First-principles data

Task: estimate the r2SCAN result for hexagonal Ca2RuGa3 (P63/mmc).
Answer: r2SCAN electron-phonon resistivity at 300 K in the lowest-resistivity direction, including any SOC correction 53.21 micro-ohm cm

Q: What does r2SCAN give for monoclinic SrFeTeO6 (C2)?
A: The largest local moment is 3.12 μ_B, the magnetization is 0.00 T and the magnetic energy difference ΔE = E_other − EFM (lowest-energy other order) is -5 meV per magnetic atom.

Q: What does Boltzmann equation in r²SCAN give for tetragonal ZnBeO2 (I-42d)?
A: The proportion of κL due to wave-like phonon tunnelling at 300 K (Boltzmann equation, r2SCAN) is 1.13 %, the ratio of maximum to minimum directional lattice thermal conductivity at 300 K from the Boltzmann transport equation with the r2SCAN functional is 1.20, the smallest principal value of the lattice thermal conductivity tensor at 300 K from the Boltzmann transport equation with r²SCAN is 23.50 W m⁻¹ K⁻¹, the average frequency-normalised phonon linewidth at 300 K (Boltzmann transport, r2SCAN) is 0.89 %, the Tr(κL)/3 at 300 K from DFT (r2SCAN) and the Boltzmann transport equation is 26.70 W m⁻¹ K⁻¹ and the r²SCAN κl,avg at T = 300 K and grain size d = 20 nm is 5.77 W m⁻¹ K⁻¹.

Task: estimate the r2SCAN result for the (021) surface of Ag2ZnGeTeS3 (Cm).
Answer: surface energy 0.39 J/m^2

Q: What does HSE06 give for rhombohedral NaAcS2 (R-3m)?
A: The computed electronic band gap is 3.65 eV.

Q: What does r²SCAN+rVV10 give for monoclinic Ag2TeSe2 (C2/m)?
A: The spectral width of the hyperbolic region is 0.00 eV, the CIELAB chroma C*ab is 4, the CIE L* is 73.7, the redness (a*) is -2, the yellowness (b*) is -4 and the lowest plasma energy ħω_p over all polarisations is 1.92 eV.

Q: What does r2SCAN give for trigonal La3Ag2Tl (P-3m1)?
A: The mass per unit volume is 7.97 g/cm3, the energy above the lowest-energy combination of other phases is 18 meV/atom, the cohesive energy (E_coh) is 3.63 eV/atom and the N(EF) is 0.83 per eV per atom.

Task: estimate the r²SCAN+rVV10 result for the orthorhombic Sr3SiO(121) surface (Pnma).
Answer: surface energy 0.81 J/m^2